Calculated properties

Ca2Y4Sb3N2 (I4/mmm) was studied in r2SCAN+rVV10, where its distance between the nearest yttrium and nitrogen atoms equals 2.36 Å, its distance between the nearest calcium and nitrogen atoms equals 2.41 Å, its distance between the nearest yttrium and antimony atoms equals 3.16 Å and its distance between the nearest calcium and antimony atoms equals 3.22 Å. Within r2SCAN+rVV10, K3MnPu2Se6 (C2/m) is found to have a distance between the nearest manganese and selenium atoms of 2.78 Å, a distance between the nearest plutonium and selenium atoms of 2.87 Å and a distance between the nearest potassium and selenium atoms of 3.25 Å. Tl3CrBr6 (P21/c) was studied in r2SCAN+U+rVV10, where its distance between the nearest chromium and bromine atoms equals 2.52 Å and its distance between the nearest thallium and bromine atoms equals 3.18 Å. Within r2SCAN, Ca3MgCu3 (P21/m) is found to have a shortest Cu–Cu bond length of 2.44 Å, a distance between the nearest magnesium and copper atoms of 2.63 Å and a distance between the nearest calcium and copper atoms of 2.91 Å. Within r2SCAN+U, Li6FeF8 (Immm) is found to have a distance between the nearest iron and fluorine atoms of 2.01 Å and a distance between the nearest lithium and fluorine atoms of 2.02 Å. C14H10N2O (P-1) was studied in r2SCAN+rVV10, where its distance between the nearest hydrogen and nitrogen atoms equals 1.04 Å, its distance between the nearest carbon and hydrogen atoms equals 1.08 Å, its distance between the nearest carbon and oxygen atoms equals 1.25 Å, its distance between the nearest carbon and nitrogen atoms equals 1.33 Å and its shortest C–C bond length equals 1.36 Å. Within r2SCAN, PbCuScS3 (Cmcm) is found to have a distance between the nearest copper and sulfur atoms of 2.28 Å, a distance between the nearest scandium and sulfur atoms of 2.61 Å and a distance between the nearest lead and sulfur atoms of 2.98 Å. Rb4K3AgF8 (R-3m) was studied in r2SCAN, where its distance between the nearest silver and fluorine atoms equals 2.59 Å, its distance between the nearest potassium and fluorine atoms equals 2.65 Å and its distance between the nearest rubidium and fluorine atoms equals 2.76 Å. Within r2SCAN, V3Mn4Al (Pmmm) is found to have a distance between the nearest vanadium and manganese atoms of 2.56 Å and a distance between the nearest manganese and aluminum atoms of 2.60 Å. K2PmHoTe4 (P2/m) was studied in r2SCAN+rVV10, where its distance between the nearest holmium and tellurium atoms equals 3.09 Å, its distance between the nearest promethium and tellurium atoms equals 3.15 Å and its distance between the nearest potassium and tellurium atoms equals 3.45 Å. TlGdSeS (R3m) was studied in r2SCAN+rVV10, where its distance between the nearest gadolinium and sulfur atoms equals 2.77 Å, its distance between the nearest gadolinium and selenium atoms equals 2.90 Å and its distance between the nearest thallium and selenium atoms equals 3.24 Å. Within r2SCAN, Sc4MgCu5 (P4/mmm) is found to have a distance between the nearest magnesium and copper atoms of 2.77 Å and a distance between the nearest scandium and copper atoms of 2.77 Å. Ba3MgSb2O9 (P-3m1) was studied in r2SCAN, where its distance between the nearest antimony and oxygen atoms equals 1.95 Å, its distance between the nearest magnesium and oxygen atoms equals 2.12 Å and its distance between the nearest barium and oxygen atoms equals 2.86 Å. CaAu2F8 (P4/mcc) was studied in r2SCAN, where its distance between the nearest gold and fluorine atoms equals 1.93 Å and its distance between the nearest calcium and fluorine atoms equals 2.35 Å. C17H16ClN3O2 (P-1) was studied in r2SCAN+rVV10, where its distance between the nearest hydrogen and oxygen atoms equals 0.97 Å, its distance between the nearest hydrogen and nitrogen atoms equals 1.03 Å, its distance between the nearest carbon and hydrogen atoms equals 1.08 Å, its distance between the nearest carbon and nitrogen atoms equals 1.29 Å, its distance between the nearest carbon and oxygen atoms equals 1.35 Å and its shortest C–C bond length equals 1.37 Å. Within r2SCAN+U, Bi2V3(PO4)6 (P1) is found to have a distance between the nearest phosphorus and oxygen atoms of 1.50 Å, a distance between the nearest vanadium and oxygen atoms of 1.82 Å and a distance between the nearest bismuth and oxygen atoms of 2.14 Å.